First-principles data

monoclinic HfSe$_{2}$S in P2$_{1}$/m, (201) surface plane by r²SCAN+rVV10 (remark: perhaps lowered by a distortion) -> surface energy 0.37 J m-2
tetragonal Y$_{2}$MgGa$_{2}$ in P4/mbm, (211) surface plane by r²SCAN -> surface energy 1.23 J m-2